DFT results

compound  symmetry  system  functional  remark  result
amorphous In-Zn oxide (In:Zn = 2:1)  -  Zn atom (neighbours O at 1.81, 1.86 and 1.98 Å; nearest metal Zn at 2.86 Å; 2.28 Å from the defect) at an O vacancy (charge +2; the missing O was bonded to 1 In and 3 Zn; nearest metals Zn at 2.0 Å, Zn at 2.0 Å, Zn at 2.3 Å, In at 2.7 Å and In at 3.3 Å)  r2SCAN ΔSCF  not checked against measurements; a learned potential made the glass; without the cell's charged background, about 0.2 eV higher per unit of positive charge  ΔBE(Zn 2p) relative to the Zn mean in the defect-free film 0.72 eV
amorphous ternary oxide containing indium and gallium in a mole ratio of 3 to 1  -  O atom (neighbours Ga at 1.91 Å (which has 5 O), In at 2.09 Å (5 O), In at 2.35 Å (6 O), In at 2.40 Å (6 O); 2.88 Å from the defect) at an O vacancy (charge +2; the missing O was bonded to 2 In and 1 Ga; nearest metals In at 2.1 Å, Ga at 2.4 Å, In at 2.8 Å, In at 3.1 Å and In at 3.5 Å), broadening = 1 eV, energy calibrated to expt. ZnO peak  r2SCAN with a full core hole  not checked against measurements; a learned potential made the glass; includes a lasting rearrangement of the glass  σ_peak (O K-edge absorption, 1st of 5 peaks) 0.91 Mb; O K-edge XAS peak cross-section (peak 2 of 5) 0.93 Mb; σ_peak (O K-edge XAS, peak 3 of 5) 0.67 Mb; σ_abs at the 4th of 5 O K-edge maxima 0.54 Mb; σ_abs at the 5th of 5 O K-edge maxima 0.35 Mb
AlN(0001) (3 NH2 + 1 NH3 on every four surface Al atoms) with the surface product of N-H* + MoF6 → N-MoF5* + HF  -  reaction MoF5* + H2 → MoHF4* + HF, cell footprint 1.00 nm²  r2SCAN+rVV10  not checked against measurements; a lower path may exist; the polar slab has an unscreened field; the precursor's own reaction is doubtful; the reference surface relaxed to a lower form  activation energy from the adsorbed state 1.23 eV; apparent activation energy relative to the separated reactants 1.14 eV
the aqueous conversion of [Pb(C3H4N2)(OH)(H2O)2]⁺ (seesaw, singlet, ligand bound by 1 ring N, protonated at ring N) to [Pb(C3H4N2)(OH)(H2O)]⁺ (trigonal pyramidal, singlet, ligand bound by 1 ring N, protonated at ring N)  -  balanced by liquid water; ligand, in any protonation state: pyrazole  ωB97M-V/SMD//B3LYP-D4 with 12 explicit outer waters and a learned potential's vibrations  not checked against measurements; unsure by about 10 kJ/mol  standard-state Gibbs free energy change (25 °C) 11.0 kJ mol⁻¹
the product complex of the gas-phase ligand exchange PtF6 + BH3 → PtHF5 + BH2F  -  triplet  ωB97M-V//ωB97X-D3(BJ)  not checked against measurements; strong spin-orbit coupling is left out  enthalpy change from the free reactants at 298 K -304.6 kJ mol⁻¹
reactant complex of the gas-phase oxidative addition MoCp(CO)(NO) + HI → MoHCpI(CO)(NO)  -  S = 0  PW6B95-D3(BJ)//ωB97X-D3(BJ) (ωB97X-V for some structures)  not checked against measurements  enthalpy change from the free reactants at 298 K -96.9 kJ mol⁻¹
amorphous InGaZnO4 of low density (5.24 g/cm³)  -  Ga atom (bonded to 4 O; 3.50 Å from the defect) at an O vacancy holding two H (charge +2; as one H on metal and a hydroxyl; the missing O was bonded to 1 In, 1 Ga and 1 Zn; nearest metals Ga at 1.6 Å, Zn at 2.0 Å, Zn at 3.0 Å, In at 3.0 Å and In at 3.6 Å)  LAK on r2SCAN geometries  such values missed their lab check; a learned potential made the glass  C_Q (e²qQ/h) of ⁷¹Ga 9.1 MHz
gaseous MoCl(OiPr)4  -  -  PBE0-D3(BJ)  -  molecular dipole moment 3.02 D; energy of the highest-lying occupied molecular orbital -5.83 eV; calculated E_LUMO − E_HOMO 3.19 eV; zero-point vibrational energy 1035.8 kJ mol⁻¹; S° at T = 298 K 718 J/(mol K); strongest IR band position (harmonic) 1006 cm-1
copper  Fm-3m, No. 225  N_i–P_Cu defect pair, supercell of 108 sites, pair distance 4.02 Å, 1 shared host neighbour, N with 6 neighbouring Cu  r2SCAN meta-GGA  -  off-center displacement of P 0.04 Å
isolated neutral Ir–Bi atom pair  -  lowest-energy electronic solution found, vs. two non-interacting atoms  scalar-relativistic Hartree-Fock  not checked against measurements  interatomic potential energy U(r) at r = 1 Å 393.1 eV; interatomic potential energy U(r) at r = 1.1 Å 254.3 eV
normal Ga-O bond near the interface of a-HfO2 on a-InGaZn4O7  -  2.1 Å into the amorphous InGaZn4O7 from interface 1, total charge 0, reaction: Ga-O + H2 → Ga-H + H-O  HSE06 hybrid DFT  one path at one site in one model; not checked against measurements  activation energy of the forward reaction 0.28 eV
amorphous In-Ga-Zn oxide (In:Ga:Zn = 1:3:6)  -  In atom (bonded to 4 O; 3.65 Å from the defect) at an O vacancy holding one H (charge -1; as H on metal; the missing O was bonded to 2 Ga and 2 Zn; nearest metals Ga at 1.3 Å, Zn at 1.8 Å, Zn at 2.0 Å, Zn at 3.1 Å and Ga at 3.6 Å)  r2SCAN meta-GGA  not checked against measurements; a learned potential made the glass; metals trap two of the electrons, and in HSE06 such forms are almost never as stable as charge +1; includes a lasting rearrangement of the glass; without the cell's charged background, about 0.2 eV higher per unit of positive charge; with the core hole its sign may differ  initial-state In 1s binding energy relative to the average for indium in the defect-free film 0.44 eV; In 1s binding energy shift without final-state effects, relative to the same atom in the absence of the defect -0.01 eV
amorphous HfO2 with 6.7 OH/nm²  -  HfI4 adsorbed on a full inhibitor layer of trimethoxy(propyl)silane (bound by Si(nPr)(OMe)3 + H* → SiC5H13O2* + CH4O; 2.5 per nm²), less one molecule per cell,, 1.19 nm² periodic slab, gas held at 10 Pa  transition-state theory on r2SCAN+rVV10  not checked against measurements; one patch of a glass that a learned potential made; with estimated vibrations  log₁₀ of the equilibrium fractional surface coverage of the undissociated molecule at 250 °C, reactions excluded -1.6
amorphous oxide with a metal composition of In:Ga:Zn = 2:1:1  -  O atom (bonded to 3 In and 1 Ga; 3.21 Å from the defect) at interstitial H (charge +1; as a hydroxyl; nearest metals Zn at 2.3 Å, In at 2.6 Å, In at 2.7 Å, In at 2.9 Å and In at 2.9 Å)  LAK on r2SCAN geometries  such values missed their lab check; a learned potential made the glass  ¹⁷O C_Q -3.32 MHz
reactant complex of the gas-phase reaction MoH2Cp2 + C6H5OH → MoH(OC6H5)Cp2 + H2  -  singlet; second reactant: a molecular model of a phenolic hydroxyl; surface modeled: an oxidised carbon mask, or a resist  r2SCAN-D4//ωB97X-D3(BJ)  not checked against measurements  enthalpy change from the free reactants at 298 K -36.7 kJ mol⁻¹
titanium mononitride  -  V_N-mediated F_N diffusion, path: the lowest for long-range travel  DFT (PBEsol)  a rival form or path lies close; not checked against measurements  migration barrier at a hydrostatic volumetric strain of -1.5% 2.809 eV; migration barrier at a hydrostatic volumetric strain of +1.5% 2.515 eV; minimum hopping barrier among orientations at ε_biaxial = -2% in the (001) plane 2.795 eV; minimum hopping barrier among orientations at ε_biaxial = +2% in the (001) plane 2.260 eV; migration energy at -1% strain under uniaxial stress along [100], most favorable orientation 2.695 eV; migration energy at +1% strain under uniaxial stress along [100], most favorable orientation 2.549 eV
gas-phase dissociation Al2Cl6⁺ → AlCl3⁺ + AlCl3  -  -  ωB97M-V//ωB97X-D3(BJ)  not checked against measurements  dissociation energy D_0 1.81 eV
Li2MgTl  Fm-3m, No. 225  crystal structure from r2SCAN  HSE06 hybrid DFT  -  Sharvin conductance per unit area through the (001) plane 0.632 ×10¹⁵ S/m²; Sharvin conductance per unit area through the (110) plane 0.656 ×10¹⁵ S/m²; Sharvin conductance per unit area through the (111) plane 0.672 ×10¹⁵ S/m²
MoSi2  I4/mmm  stacking fault on (110), with a shift of 1/4[1-11], under 3% tensile strain along the plane's normal, counting the work against that constant stress  r2SCAN meta-GGA  rough  expansion normal to the fault plane -0.05 Å
Co solutes at the symmetric Σ11 (113)[1-10] tilt boundary in fcc Rh  -  Rh-site substitution, solute areal density 2.78 nm⁻²  r2SCAN + Landauer transport  this method missed its lab check on pure metals' clean boundaries; what a magnetic solute adds depends strongly on the functional; may not be converged  excess specific resistance relative to the clean boundary 0.076 fΩ m²; specific resistance 0.270 fΩ m²; 1 − T̄ (T̄ = mean electron transmission probability) 39.0 %; ballistic Landauer conductance per unit area 1.441 ×10¹⁵ S/m²
Si(110) covered with hydrogen except at the reacting site  -  loss peak (mostly the Si-H stretch of SiH bonded to three Si) in the infrared difference spectrum (after less before, reacting groups only, field normal to the surface, 20 cm-1 line width) of the step SiH3CH3(g) → SiH2CH3* + H* (at two bonded surface atoms (bare Si and bare Si)), cell covering 1.3 square nanometres  r2SCAN+rVV10  not checked against measurements; this method's intensities are noisy on Si and Ge, and weak ones by twofold or more; the product may have lower forms  integrated IR intensity of a single line as high as the loss peak, per cell 4.8 km/mol
osmium monosilicide  Pm-3m, No. 221  Os vacancy  r2SCAN meta-GGA  -  relaxation volume V_rel calculated with a supercell of 108 lattice sites -5.4 Å³
hydroxyl-terminated α-Al2O3(0001) at a bridging OH coverage of 15.3 nm⁻²  -  Zr atom (in Cl3Zr; bonded to 3 Cl, and to 3 O of the surface) of the adsorbed product of the step O-H* + ZrCl4 → O-ZrCl3* + HCl, at a coverage of 0.73/nm²  r2SCAN ΔSCF on r2SCAN+rVV10 geometries  not checked against measurements; the product may have lower forms; less sure for a transition metal in a compound  Zr 3d5/2 CLS relative to Zr coordinated to 4 Cl in an isolated ZrCl4 molecule -3.05 eV; initial-state term of ΔE_B(Zr 3d5/2) relative to Zr attached to 4 Cl in ZrCl4 gas -2.15 eV; final-state contribution to the Zr 3d5/2 core-level shift relative to Zr bonded to 4 Cl in gas-phase ZrCl4 -0.90 eV
an isolated pair of neutral Mg and Sc atoms  -  lowest electronic state found, the interaction energy over the bare nuclei's repulsion  scalar-relativistic r2SCAN  not checked against measurements  interatomic screening function at 2.8 Å separation -0.000196
the gas-phase dissociative electron attachment e⁻ + IrMeF2 → IrMeF⁻ (rearranged) + F  -  -  PBE0-D3(BJ)//ωB97X-D3(BJ)  not checked against measurements; a ground state's spin is unsure  thermodynamic threshold energy at 0 K 2.39 eV
B-tantalum(V) oxide  C2/c, No. 15  P at the O position, 2-coordinate 8f site with Ta neighbors at d_mean = 1.92 Å, in the growth limit that most favors the defect, μ_P = -0.21 eV and μ_O = -3.59 eV taking the pure elements as zero  r2SCAN with HSE06 band edges  a lower state may be missing; an unsure finite-size correction; not checked against measurements  charge-state +7 formation energy (E_F at the VB maximum) -18.46 eV; formation energy with the Fermi level at midgap -1.88 eV
aqueous cleavage of the Si-Si bond of Si(OSiH3)2(SiH3)-SiH3 (a cluster model of silicon under its native oxide) by F⁻  -  3 additional explicit water molecules, 1 M etchant, associative mechanism  LC-ωPBE-D3(BJ)/SMD//B3LYP-D4  this method missed its lab check; rough, as its top isn't a saddle  effective activation Gibbs energy at 25 °C (maximum rise above the lowest preceding minimum, reactants included) 76.2 kJ mol⁻¹; log10 of the Eyring rate constant per bond (s⁻¹) at 25 °C and 1 M etchant -0.5
gallium(III) nitride  -  Tc at the Ga position, spin state with total moment 2 μB for defect charge +2 and 1 μB for defect charge +1  DD-r2SCAN  such barriers missed their lab check, and real ones can be far lower  classical e⁻ capture barrier (CCD curve crossing, q_initial = +2) 0.97 eV; activation barrier for capture of an electron at charge +2, Marcus model 0.84 eV; height of the crossing point above the initial-state minimum in the configuration coordinate diagram, hole capture at q = +1 0.79 eV; Marcus barrier for hole capture in charge state +1 0.74 eV
Ru(CH2CHCHCH2) adsorbed on the Ru(0001) surface  -  -  rev-vdW-DF2  -  shortest bond between an Ru atom of the adsorbate and an Ru atom of the surface 2.33 Å; minimum adsorbate–surface C–Ru distance 2.21 Å; intra-adsorbate C–H bond length 1.14 Å; longest Ru-C bond length in the adsorbate 2.27 Å; longest carbon-carbon bond length in the adsorbate 1.48 Å
elementary step CoHCl* + * → CoCl* + H* on Co(0001)  -  -  RPBE//rev-vdW-DF2  this method puts whole depositions too far uphill  ΔE_rxn (species adsorbed separately) -0.34 eV
amorphous SiO2 with 4.1 OH/nm²  -  reaction O-H* + Ru(EtCp)2 → O-Ru(EtCp)* + EtCpH (Ru(EtCp)2 = bis(ethylcyclopentadienyl)ruthenium) at a full inhibitor layer of methanesulfonic acid (bound by MeSO3H + OH* → CH3SO3* + H2O; 3.4 per nm²), cell footprint 1.45 nm²  optB88-vdW//r2SCAN+rVV10  not checked against measurements; a spectator ligand has slipped on or left its metal; one patch of a glass that a learned potential made; the slab has a lower form  apparent activation energy relative to the separated reactants 2.29 eV; activation energy from the adsorbed state 3.29 eV; energy change of reaction from isolated reactants to adsorbed products 2.37 eV
short-circuited Ir(001)/BaTiO3(001)/Ir(001) capacitor with a tetragonal P4mm film  -  16 cation planes thick, ending in TiO2 below and BaO above, fcc Ir strained to fit the film, abrupt single-domain model, polarized away from the top interface  RPBE on r2SCAN+rVV10 geometries  not checked against measurements; carriers spilled into the film in r2SCAN+rVV10, so barriers and fields reflect a pinned band edge, not the interface  electric field across the film thickness (negative when opposing the polarisation) -0.5 MV/cm